Compound & Space group & Functional & Average of the 5 shortest interatomic distances from the Hf site [angstrom] \\
\hline
KLaHf$_{2}$O$_{6}$ & C2/m & r2SCAN & 2.037 \\
Sr2HfZrO6 & Pm & r2SCAN & 2.041 \\